Simulation summary

[DFT-HSE06] CsBC3BrF9 (P213, No. 198), (100) facet, terminated by F over 2 F, F and CF, from the bulk band edges: VBM depth below vacuum = 8.40 eV